Simulation summary

* MoO3, sheet, +3% biaxial strain in its plane: PBE0@PBE EA 5.8 eV
* AsSbSeTe2, sheet, biaxially strained in plane by +1.5%: HSE EA 4.5 eV
* NiI2, sheet: TPSS EA 4.8 eV
* BiSb3Se4Te2, sheet: GGA-PBEsol EA 4.9 eV
* GeSb2Te4, sheet, biaxially strained in plane by +0.75%: GGA-PBEsol (remark: doubtful) EA 4.8 eV
* GeS2, sheet: PBE+SOC EA 4.1 eV
* BAs, sheet: PBEsol0 EA 3.8 eV
* BiAsS3, sheet: HSE06@PBE EA 4.2 eV
* In6Te3SeS2, sheet: GGA-PBE (remark: doubtful) EA 4.3 eV
* ScSbSe2Te, sheet, +1% biaxial strain in its plane: RPBE (remark: doubtful) EA 4.9 eV
* Sn2Ge2Se5S3, sheet, biaxially strained in plane by +2.4%: HSE06@PBE (remark: doubtful) EA 5.5 eV
* MoTe2, sheet, +1.2% biaxial strain in its plane: LDA EA 4.1 eV
* GaS, sheet, biaxially strained in plane by +1.2%: LDA EA 3.8 eV
* Tl2ClI, sheet, +6% biaxial strain in its plane: GGA-PBE (remark: doubtful) EA 2.9 eV
* BiSbS3, sheet, biaxially strained in plane by +3%: HSE06@PBE (remark: doubtful) EA 5.5 eV
* HfS3, sheet, +0.8% biaxial strain in its plane: HSE EA 4.5 eV